Computed values

Si₂H₆/IrSi(011) (b < a < c setting, Si-terminated) with 8.9 Cl/nm² preadsorbed, supercell area of 1.57 nm² by rev-vdW-DF2 => net adsorbate charge (Bader partitioning of the electron density) 0.02 e, ΔΦ (after minus before adsorption) 0.01 eV, ω_max of the adsorbate (harmonic) 2163 cm^-1
Sc(Me-amd)3 adsorbed on Al/Sc-terminated Al3Sc(111) precovered with 2.0 Me-amd per nm², 2.03 nm² cell, Me-amd: N,N'-dimethylacetamidinate by rev-vdW-DF2 => net adsorbate charge (Bader partitioning of the electron density) -0.02 e, ΔΦ (after minus before adsorption) -0.05 eV, ω_max of the adsorbate (harmonic) 3065 cm^-1
atomic Al adsorbed on Al/Ir-terminated IrAl(110) precovered with 3.9 Al per nm², 1.02 nm² cell by rev-vdW-DF2 => net adsorbate charge (Bader partitioning of the electron density) 0.89 e, ΔΦ (after minus before adsorption) 0.18 eV, ω_max of the adsorbate (harmonic) 243 cm^-1
SiHF adsorbed on Si-terminated HfSi(210) (axes b < c < a) by rev-vdW-DF2 => net adsorbate charge (Bader partitioning of the electron density) -0.50 e, ΔWF on adsorption, 1.07 nm² per adsorbate 0.05 eV, ω_max of the adsorbate (harmonic) 2085 cm^-1
Zn(C₂H₅)₂* on Cl-precovered Ru(0001), 5.9 Cl nm⁻², supercell area of 1.02 nm² by rev-vdW-DF2 (remark: an adsorbed state may be short-lived; only a state on top of the layer, and a chemisorbed one may have been missed) => net adsorbate charge (Bader partitioning of the electron density) 0.02 e, ΔΦ (after minus before adsorption) -0.07 eV, ω_max of the adsorbate (harmonic) 2989 cm^-1
Al(CH3)2 adsorbed on Al-terminated Al3Ta(110) precovered with 8.6 CH3O per nm², 1.4 nm² cell by rev-vdW-DF2 (remark: the surface itself rearranges; the layer rearranges into a higher form than its reference, and a lower one may exist; an adsorbed state may be short-lived; the layer has a lower arrangement that the search missed) => net adsorbate charge (Bader partitioning of the electron density) 0.88 e, ΔΦ (after minus before adsorption) 0.25 eV, ω_max of the adsorbate (harmonic) 3035 cm^-1
HCO* on CO-precovered Ir(111), 3.9 CO nm⁻², supercell area of 1.03 nm² by rev-vdW-DF2 => net adsorbate charge (Bader partitioning of the electron density) -0.25 e, ΔΦ (after minus before adsorption) -0.18 eV, ω_max of the adsorbate (harmonic) 2897 cm^-1
SiHI2 adsorbed on Si-terminated Mo3Si(110) precovered with 8.9 Cl per nm², 1.35 nm² cell by rev-vdW-DF2 (remark: the surface itself rearranges) => net adsorbate charge (Bader partitioning of the electron density) 0.11 e, ΔΦ (after minus before adsorption) -0.26 eV, ω_max of the adsorbate (harmonic) 2174 cm^-1